First-principles data

1. Cu2CdO4 (space group I4_1/a), (001) biaxial strain, ε∥ = +3%, ε⊥ = 0: MACE-MPA-0 (machine-learned potential) energy relative to the unstrained cell 14.12 meV/atom, mean in-plane stress, positive in tension 6.265 GPa
2. Cd5Hg3Se6Te2 (space group R3m), +1.5% [1-100] uniaxial strain, lateral dimensions fixed: PBEsol energy relative to the unstrained cell 1.417 meV/atom, uniaxial stress, positive in tension 1.035 GPa
3. Ti5Ru3 (space group P4/mmm), +1.6% biaxial strain in the (100) plane: PET-OMat-S (machine-learned potential) energy relative to the unstrained cell 8.097 meV/atom, mean in-plane stress, positive in tension 5.230 GPa
4. monoclinic ZrO2, [010]–[100] shear strain: +4.5%: rigid-ion Morse (force field) energy relative to the unstrained cell 12.78 meV/atom, shear stress 7.683 GPa